Simulation summary

* Tl2NiNp3O12 (C2/m): r2SCAN shifted to the HSE06 gap computed onset above band gap 0.10 eV, onset of direct absorption at 10 per μm 3.81 eV, direct absorption at 589 nm 0.00 per μm, efficiency of an ideal solar cell 0.5 μm thick by direct absorption 4.8 %
* ThCr4Al8 (I4/mmm): DFT (r2SCAN) largest spin moment within a sphere 2.89 μB, best other order less best altermagnet -145 meV per magnetic atom